LAK on r²SCAN geometries gives an O atom (bonded to 1 In and 3 Ga at 1.92 to 2.23 Å) in amorphous oxide of In and Ga in the atomic ratio 1:2 (defect-free, quenched sample 8) (remark: such values missed their lab check; a learned potential made the glass) a nuclear quadrupole coupling constant C_Q of ¹⁷O of -1.95 MHz.

r²SCAN with semicore states predicts that an O atom (bonded to 2 In and 1 Ga at 1.84 to 2.17 Å) in amorphous In-Ga-Zn oxide (In:Ga:Zn = 2:1:3) (defect-free, quenched sample 6) (remark: such values missed their lab check; a learned potential made the glass) has a nuclear quadrupole coupling constant C_Q of ¹⁷O of 4.48 MHz.

r²SCAN gives an O atom (bonded to 2 In and 2 Zn; to 1 In and 3 Zn without the defect; 2.81 Å from the defect) at an O vacancy holding one H (charge -1; as H on metal; the missing O was bonded to 1 In and 3 Zn; nearest metals Zn at 1.9 Å, Zn at 2.1 Å, Zn at 2.1 Å, In at 2.2 Å and Zn at 3.1 Å) in amorphous oxide of In and Zn in the atomic ratio 1:3 (remark: such values missed their lab check; a learned potential made the glass; it may ionize in a larger cell; metals trap two of the electrons, and in HSE06 such forms are almost never as stable as charge +1) a nuclear quadrupole coupling constant C_Q of ¹⁷O of -3.08 MHz and a η_Q of 0.45.

HSE06 on r²SCAN geometries gives an O atom (bonded to 1 In and 3 Zn; 3.24 Å from the defect) at interstitial H (charge -1; as H on metal; nearest metals Zn at 1.8 Å, In at 2.0 Å, Zn at 2.8 Å, Zn at 3.0 Å and In at 3.0 Å) in amorphous oxide of In and Zn in the atomic ratio 1:2 (remark: such values missed their lab check; a learned potential made the glass; usually not the lowest form at this charge) a nuclear quadrupole coupling constant C_Q of ¹⁷O of -1.83 MHz.

LAK on r²SCAN geometries gives an O atom (bonded to 1 In, 1 Ga and 1 Zn; 2.75 Å from the defect) at interstitial H (charge +1; as a hydroxyl; nearest metals Zn at 2.4 Å, Zn at 2.4 Å, Zn at 2.7 Å, In at 2.8 Å and Ga at 2.9 Å) in amorphous InGaZnO4 of low density (5.24 g/cm³) (remark: such values missed their lab check; a learned potential made the glass; includes a lasting rearrangement of the glass) a nuclear quadrupole coupling constant C_Q of ¹⁷O of 4.60 MHz.

r²SCAN with semicore states gives an O atom (bonded to 3 In and 1 Zn at 1.99 to 2.29 Å) in amorphous In-Zn oxide (In:Zn = 5:1) (defect-free, quenched sample 4) (remark: such values missed their lab check; a learned potential made the glass; the sign means little, as η is near 1) a nuclear quadrupole coupling constant C_Q of ¹⁷O of 2.42 MHz.

LAK on r²SCAN geometries gives an O atom (bonded to 3 In and 1 Ga; 3.44 Å from the defect) at interstitial H (charge -1; as a hydroxyl; nearest metals In at 2.6 Å, In at 2.6 Å, In at 2.8 Å, In at 2.9 Å and In at 3.3 Å) in amorphous In-Ga oxide (In:Ga = 2:1) (remark: such values missed their lab check; a learned potential made the glass; metals trap two of the electrons, and in HSE06 such forms are almost never as stable as charge +1) a nuclear quadrupole coupling constant C_Q of ¹⁷O of 2.73 MHz.

r²SCAN with semicore states predicts that an O atom (bonded to 3 Ga at 1.83 to 1.98 Å) in amorphous oxide of Ga and Zn in the atomic ratio 5:1 (defect-free, quenched sample 8) (remark: such values missed their lab check; a learned potential made the glass) has a nuclear quadrupole coupling constant C_Q of ¹⁷O of 6.09 MHz.

r²SCAN gives an O atom (bonded to 3 In; 3.17 Å from the defect) at an O vacancy holding one H (charge -1; as H on metal; the missing O was bonded to 2 In, 1 Ga and 1 Zn; nearest metals Ga at 2.1 Å, In at 2.1 Å, Zn at 2.5 Å, In at 2.5 Å and In at 3.6 Å) in amorphous mixed oxide of indium, gallium and zinc in the atomic proportions 3:2:1 (remark: such values missed their lab check; a learned potential made the glass; metals trap two of the electrons, and in HSE06 such forms are almost never as stable as charge +1; includes a lasting rearrangement of the glass) a nuclear quadrupole coupling constant C_Q of ¹⁷O of 4.45 MHz and a η_Q of 0.37.

LAK on r²SCAN geometries gives an O atom (neighbours Ga at 1.79 Å (which has 4 O), Ga at 1.82 Å (5 O); 3.53 Å from the defect) at an O vacancy with one H 3.0 Å away (charge -1; as H on metal; the missing O was bonded to 2 Ga and 2 Zn; the metals nearest to the vacant site are Ga at 1.1 Å, Ga at 1.7 Å, Zn at 2.5 Å, Ga at 3.2 Å and Zn at 3.4 Å) in amorphous oxide of Ga and Zn in the atomic ratio 2:1 (remark: such values missed their lab check; a learned potential made the glass; metals trap two of the electrons; includes a lasting rearrangement of the glass) a nuclear quadrupole coupling constant C_Q of ¹⁷O of -4.32 MHz and a η_Q of 0.78.

r²SCAN with semicore states predicts that an O atom (bonded to 1 Ga and 3 Zn at 1.88 to 2.04 Å) in amorphous Ga-Zn oxide (Ga:Zn = 1:2) (defect-free, quenched sample 6) (remark: such values missed their lab check; a learned potential made the glass) has a nuclear quadrupole coupling constant C_Q of ¹⁷O of -2.87 MHz.

LAK on r²SCAN geometries predicts that an O atom (bonded to 2 Ga and 1 Zn; 3.72 Å from the defect) at an O vacancy (charge +2; the missing O was bonded to 1 Ga and 2 Zn; nearest metals Zn at 2.5 Å, Zn at 2.5 Å, Ga at 2.8 Å, Ga at 3.1 Å and Ga at 3.4 Å) in amorphous oxide of Ga and Zn in the atomic ratio 1:1 (remark: such values missed their lab check; a learned potential made the glass; includes a lasting rearrangement of the glass) has a nuclear quadrupole coupling constant C_Q of ¹⁷O of 5.09 MHz.